Simulation summary

At the r²SCAN+rVV10 level, one He atom in densified form of amorphous SiO<sub>2</sub> (closest guest–host pair He···O at 2.23 Å, in one cell's bottleneck, bounded by a ring of 8 Si plus 8 O and centred 1.93 Å from the nearest atom of the glass without the guest) (remark: the glass is a bond-switching model) shows a length of the hop over the barrier of 2.0 Å, a largest net move of an atom of the glass in the hop over the barrier of 0.4 Å, a barrier of that single hop from its shallower side (at coarser settings) of 0.08 eV and a barrier of that single hop from its deeper side (at coarser settings) of 0.19 eV. According to r²SCAN molecular dynamics, the recoil ejection of C from the surface of (100) face of TiC with no adsorbed species (9.722 eV primary knock-on atom C in the topmost position, 5 C–Ti bonds to the slab, directed along the normal toward vacuum, 0.75 nm² cell, 0 K, one simulation) has a kinetic energy of the C along the normal (at 49.72 fs) of 0.93 eV and a kinetic energy of the C along the normal (at 64.64 fs) of 0.69 eV. At the RPBE//r²SCAN+rVV10 level, the reaction (O)2Zr(C5H5)(NMe2)* + H2O → (O)2Zr(C5H5)(OH)* + HNMe2 (co-reactant's ligand exchange; following O-H* + ZrCp(NMe2)3 → O-Zr(C5H5)(NMe2)2* + HNMe2 and then O-H* + O-Zr(C5H5)(NMe2)2* → (O)2Zr(C5H5)(NMe2)* + HNMe2; the grafted Zr is bonded to three O of the surface) on hydroxylated m-ZrO<sub>2</sub>(-111) (4.5 bridging OH nm⁻²) (surface supercell of 1.33 nm²) (remark: r2SCAN+rVV10 missed its lab check on barriers) shows an activation barrier (from the adsorbed state) of 0.45 eV, a transition-state energy (relative to the separated reactants) of 0.00 eV, a reverse barrier (from the adsorbed products) of 1.30 eV and an overall barrier (largest rise from any state to a later one, desorption included) of 0.45 eV. According to DFT-HSE06, a native C interstitial neighboring F at an interstitial site in 4H-silicon carbide (No. 186) (4H polytype, charge -2, spin 1/2, about Cs symmetry, nucleus: Si with 4 C at 1.84 to 1.89 Å, 4.39 Å from the atom with the most spin, mean of 2 alike) (remark: the isotropic part lacks core polarization) has a principal ²⁹Si hyperfine value (smallest in size) of -21.4 MHz, a principal ²⁹Si hyperfine value (middle in size) of -21.6 MHz and a principal ²⁹Si hyperfine value (largest in size) of -27.7 MHz. According to one-shot HSE06 on r²SCAN+rVV10 orbitals and geometries, a Pca2_1 Hf<sub>0.5</sub>Zr<sub>0.5</sub>O<sub>2</sub> (001) slab in vacuum (6 cation layers) (polar axis c, Hf and Zr in alternate planes, 1×2 cell, with 2 × (OH⁻ added on the positive face and H⁺ added on the negative face), doped with 1 Si for Hf per 53 Å² cell, dopants in the middle layers) (remark: not checked against measurements; the doped film is only metastable) has a solution energy (taking up α-cristobalite and giving off monoclinic HfO2) of 1.469 eV per Si. At the ωB97X-D3(BJ) level, the gas-phase oxidative addition Mo(CH2CHCH2)Cp(CO) + CH3CH2I → Mo(CH2CHCH2)(C2H5)CpI(CO) shows an activation entropy at 298 K and 1 bar (from separated reactants, singlet path) of -196.1 J/(mol K) and a zero-point contribution to the activation enthalpy (from separated reactants, singlet path) of 3.8 kJ/mol. According to HISS, N substituting for the Si atom at a dangling-bond site (three Si back bonds) near the Al<sub>2</sub>O<sub>3</sub>/Si(001) interface (0.9 Å inside the Si from interface 1, where its top (001) surface meets Al<sub>2</sub>O<sub>3</sub>) (remark: one site in one model; not checked against measurements) has a passivation reaction energy (negative if exothermic) exchanging atoms with N2 molecules and Si (Fermi level at mid-gap of Si) of -1.39 eV. According to LDA on rescaled PBEsol geometries, the (201) surface plane of ruthenium aluminide (No. 221) (unreconstructed, vicinal to Al-ended (100), second lowest-energy edge termination in PBEsol at midway chemical potentials, whose least coordinated atom is Al with 8 neighbours, with 0.5 fewer Al atoms per period than the crystal and its terraces would have) (remark: not checked against measurements) has a work function of 4.52 eV. At the r²SCAN-D4//ωB97X-D3(BJ) level, the gas-phase ion-pair formation e⁻ + Fe(CO)3(NCMe) → Fe(CO)3⁻ + MeCN⁺ + e⁻ (NCMe: acetonitrile) (remark: not checked against measurements; a ground state's spin is unsure) shows a thermochemical threshold energy at 0 K of 11.17 eV. At the r²SCAN+rVV10 level, a free-standing (001) film of 6 cation layers cut from monoclinic (P21/c) Hf0.5Zr0.5O2 (Hf and Zr in alternate planes, with 2 HCl taken up on each face per 27 Å² cell) (remark: not checked against measurements) shows a surface energy (mean of both faces, relative to the crystal and free HCl at 0 K) of -0.12 J/m², an energy relative to the bulk monoclinic (P21/c) phase and free HCl at 0 K of -31.3 meV per cation, an energy of the crystal that it was cut from relative to the bulk monoclinic (P21/c) phase of 0.4 meV per cation and an energy change from the bare film (per HCl taken up, negative if favorable) of -1.693 eV. According to RPBE//r²SCAN+rVV10, the reaction HF(g) → HF(surface, split or whole) on HF/β-Ga<sub>2</sub>O<sub>3</sub>(010) (reconstructed, initially bare, HF coverage 15.3 nm⁻²) (cell area 1.37 nm²) (remark: not checked against measurements; a rebuilt layer, which a real surface needn't reach) has a mean reaction energy (from zero up to this coverage) of -0.85 eV and a mean reaction energy (from 10.2 per nm² up to this coverage) of -0.53 eV. At the ωB97M-V//ωB97X-D3(BJ) level, the ionizing collision of an electron with a free WH<sub>2</sub>F<sub>4</sub> molecule producing WH<sub>2</sub>F<sub>3</sub> + F⁺ + 2e (remark: not checked against measurements) shows a thermochemical threshold energy at 0 K of 22.21 eV. According to DFT-r2SCAN, interstitial H near the interface of Si<sub>3</sub>N<sub>4</sub> with GaN of either polarity (1.8 Å into the amorphous Si3N4 from interface 2, the N face, (000-1), of GaN against Si3N4, bonded to 1 N at charge +1, bonded to 1 Si at charge -1, Fermi level at the VBM of GaN, against H2 molecules) (remark: one site in one model; not checked against measurements) has a formation energy (charge +1) of -2.89 eV. At the HISS level, Sb on Si's site in β-Si3N4 (P63/m) (net spin 1 μB at charge 0 and 0 μB at charge -1, in a metastable form at charge -1) (remark: one charge is never the lowest (negative U); such values missed their lab check) shows a relaxation energy (charge 0, from the geometry of charge -1) of 1.19 eV, a Huang Rhys factor (charge 0, from the geometry of charge -1) of 30, an effective phonon energy (charge 0, along the 0/-1 configuration coordinate) of 35 meV, a relaxation energy (charge -1, from the geometry of charge 0) of 1.23 eV, a Huang Rhys factor (charge -1, from the geometry of charge 0) of 27 and an effective phonon energy (charge -1, along the 0/-1 configuration coordinate) of 40 meV. According to r²SCAN+rVV10, a slab model of the antipolar orthorhombic Pbca HfO<sub>2</sub> (100) surface (free-standing, 6 cation layers) (Miller indices referred to a 10.0 × 5.2 × 5.0 Å cell, 3 H<sub>2</sub>O adsorbed per 26 Å² surface cell on each side) (remark: not checked against measurements; some molecules are loosely bound and turn easily; sensitive to the arrangement of H) has a magnitude of the difference between its faces' vacuum levels of 0.00 eV and a change in ionisation energy from the bare film (from the bulk band edge, mean of both faces) of -0.09 eV. At the a collision-limit estimate on ωB97M-V//PBE0-D3(BJ) level, the gas-phase reaction Mo(NtBu)2(StBu)2 → Mo(NtBu)2(StBu) + StBu (remark: not checked against measurements) shows a log10 of an upper bound on the high-pressure rate constant in s⁻¹ (200 °C) of -15.0, a log10 of an upper bound on the high-pressure rate constant in s⁻¹ (300 °C) of -8.6 and a log10 of an upper bound on the high-pressure rate constant in s⁻¹ (400 °C) of -4.2.